DFT results

SrAl4 [I4/mmm], +1.6% biaxial strain in the (100) plane by DFT-LDA -> theoretical band gap 0.0 eV
SiGe [Imm2, No. 44] by HSE -> theoretical band gap 1.0 eV; vs measured: Si0.5Ge0.5 (alloy, amorphous): optical gap = 1.45 eV (film, hydrogenated a-Si,Ge:H, about 50 at.% Ge, glow discharge, Tauc plot)
RhCo [P3m1], +1.2% biaxial strain in the (0001) plane by rSCAN -> theoretical band gap 0.0 eV
CdPbO2 [P4mm, No. 99] by GLLB-SC -> electron effective mass 0.54 electron masses